Calculated properties

Within PBEsol, a (110)-oriented film of TiRuRhZn (~8 Å thick, outermost Rh replaced by Pd) is found to have a mean nearest-neighbour (NN) spacing of 2.525 Å, a thickness between the outermost atoms of 6.841 Å and a substituent–host NN distance in the slab of 2.588 Å.